Relaxed structures from a DFT study of the aqueous cleavage of the Ge-O bond of Ge(GeH3)3-OGeH3 (a cluster model of germanium's native oxide) by HCl; 3 further explicit waters, its parts already together

They can include metastable forms and fragments. Learned potentials proposed many of the starting structures.

The reactants' complex (1 Cl, 5 Ge, 19 H and 4 O atoms, singlet), relaxed in B3LYP-D4 in a continuum of water:
29
pbc="F F F"
Ge -1.697 -0.061 -1.478
Ge -0.039 -1.437 -0.326
Ge 2.147 -1.453 -1.423
Ge -0.894 -3.683 0.147
O 0.213 -0.573 1.302
Ge 0.981 -1.283 2.803
Cl -0.807 4.647 -1.736
O 0.293 1.931 1.186
O -1.959 3.066 0.661
O 1.466 2.697 -0.97
H -2.85 0.293 -0.515
H -1.076 1.239 -2.019
H -2.271 -0.87 -2.66
H 2.041 -2.177 -2.78
H 3.189 -2.184 -0.551
H 2.64 -0.012 -1.672
H -2.166 -3.608 1.015
H 0.158 -4.542 0.875
H -1.243 -4.356 -1.196
H 0.042 -2.395 3.294
H 2.36 -1.829 2.402
H 1.063 -0.095 3.769
H 0.239 0.887 1.232
H -0.643 2.318 1.037
H 0.817 2.185 0.343
H -2.604 2.423 0.323
H -1.68 3.594 -0.134
H 0.771 3.314 -1.323
H 1.511 1.964 -1.605

The products' complex (1 Cl, 5 Ge, 19 H and 4 O atoms, singlet), relaxed in B3LYP-D4 in a continuum of water:
29
pbc="F F F"
Ge -1.115 0.85 2.869
Ge -1.154 -0.996 1.273
Ge -2.336 -0.667 -0.843
Ge 0.553 -2.743 1.326
O 0.819 0.417 0.062
Ge 2.386 0.75 0.953
Cl -2.791 -2.261 2.383
O 1.069 -0.913 -2.281
O -0.056 2.693 -1.153
O 0.336 1.412 -3.551
H -0.544 0.347 4.21
H -0.275 2.04 2.371
H -2.569 1.314 3.096
H -1.933 -1.78 -1.832
H -2.024 0.701 -1.471
H -3.852 -0.766 -0.577
H -0.055 -4.005 0.681
H 0.905 -3.058 2.793
H 1.834 -2.356 0.567
H 2.539 2.276 1.031
H 3.503 0.088 0.133
H 2.221 0.1 2.333
H 0.447 1.258 -0.309
H 0.354 -1.564 -2.337
H 0.982 -0.515 -1.376
H -1.014 2.787 -1.039
H 0.053 2.32 -2.064
H 1.091 1.732 -4.067
H 0.624 0.54 -3.181

An intermediate (1 Cl, 5 Ge, 19 H and 4 O atoms, singlet), relaxed in B3LYP-D4 in a continuum of water:
29
pbc="F F F"
Ge -0.043 -1.776 1.638
Ge -0.462 0.487 0.814
Ge 0.861 1.817 -0.754
Ge -2.462 1.551 1.728
O -1.592 -0.41 -0.897
Ge -2.661 0.451 -2.129
Cl 0.922 1.446 2.733
O 0.308 -1.935 -1.949
O 2.77 -1.176 -1.037
O 3.435 -0.098 1.437
H -0.401 -1.786 3.138
H -0.941 -2.794 0.908
H 1.427 -2.193 1.478
H 0.335 3.266 -0.668
H 0.678 1.312 -2.199
H 2.354 1.822 -0.39
H -3.713 1.228 0.885
H -2.687 1.045 3.167
H -2.265 3.079 1.766
H -2.478 1.947 -1.847
H -4.089 -0.032 -1.847
H -2.138 0.024 -3.505
H 3.632 -0.828 2.044
H 0.196 -2.854 -1.662
H 1.178 -1.652 -1.566
H 2.947 -0.785 -0.147
H 3.118 -0.525 -1.664
H 2.692 0.379 1.863
H -0.922 -1.009 -1.338

An intermediate (1 Cl, 5 Ge, 19 H and 4 O atoms, singlet), relaxed in B3LYP-D4 in a continuum of water:
29
pbc="F F F"
Ge 1.041 0.201 -1.861
Ge 0.402 -0.313 0.445
Ge 2.11 -1.469 1.759
Ge -1.331 0.699 1.846
O -0.743 -1.957 -0.043
Ge -0.208 -3.591 -0.769
Cl -3.171 -0.65 -1.154
O -0.006 3.507 -0.142
O 1.717 1.715 0.928
O -1.873 2.183 -1.703
H 1.23 1.708 -2.093
H 2.384 -0.511 -2.125
H -0.013 -0.356 -2.835
H 1.691 -2.927 2.029
H 3.454 -1.462 1.005
H 2.289 -0.738 3.104
H -0.604 1.353 3.04
H -2.179 1.765 1.138
H -2.243 -0.424 2.376
H -0.447 -4.615 0.343
H 1.271 -3.372 -1.097
H -1.106 -3.776 -1.994
H -1.521 2.107 -2.602
H 1.126 2.436 0.578
H -0.671 2.991 -0.662
H -1.607 -1.613 -0.438
H 1.768 1.866 1.885
H -0.523 3.957 0.543
H -2.234 1.287 -1.502

The reactants' complex (1 Cl, 5 Ge, 19 H and 4 O atoms, singlet), relaxed in B3LYP-D4 in a continuum of water:
29
pbc="F F F"
Ge 2.327 1.003 0.155
Ge 0.393 0.725 -1.32
Ge 0.369 -1.261 -2.746
Ge -0.305 2.759 -2.488
O -1.068 0.393 -0.117
Ge -1.8 1.55 1.163
Cl -2.264 -1.851 3.325
O 0.75 -1.062 3.049
O 1.141 -2.666 0.854
O -1.455 -2.028 0.352
H 3.066 -0.333 0.355
H 1.836 1.527 1.518
H 3.292 2.028 -0.47
H -1.086 -1.642 -3.071
H 1.081 -2.443 -2.065
H 1.112 -0.903 -4.047
H 0.487 2.84 -3.807
H -1.812 2.683 -2.797
H -0.014 4.013 -1.645
H -1.671 2.911 0.478
H -0.934 1.405 2.415
H -3.232 1.041 1.314
H -1.802 -2.035 1.283
H -0.21 -1.257 3.185
H 0.774 -0.133 2.768
H 1.121 -2.07 1.644
H 1.677 -2.194 0.197
H -0.525 -2.365 0.443
H -1.246 -0.635 0.074

An intermediate (1 Cl, 5 Ge, 19 H and 4 O atoms, singlet), relaxed in B3LYP-D4 in a continuum of water:
29
pbc="F F F"
Ge -0.043 -1.775 1.635
Ge -0.46 0.49 0.817
Ge 0.862 1.821 -0.751
Ge -2.463 1.549 1.726
O -1.589 -0.409 -0.896
Ge -2.653 0.45 -2.133
Cl 0.923 1.458 2.734
O 0.312 -1.946 -1.936
O 2.776 -1.161 -1.05
O 3.423 -0.115 1.443
H -0.326 -1.776 3.152
H -0.998 -2.773 0.951
H 1.408 -2.228 1.403
H 0.335 3.27 -0.665
H 0.678 1.316 -2.196
H 2.355 1.826 -0.388
H -3.714 1.207 0.89
H -2.681 1.057 3.171
H -2.278 3.079 1.746
H -2.475 1.946 -1.847
H -4.081 -0.037 -1.861
H -2.121 0.028 -3.507
H 3.607 -0.851 2.048
H 0.205 -2.861 -1.637
H 1.183 -1.654 -1.563
H 2.947 -0.782 -0.154
H 3.104 -0.489 -1.666
H 2.684 0.37 1.868
H -0.919 -1.012 -1.334
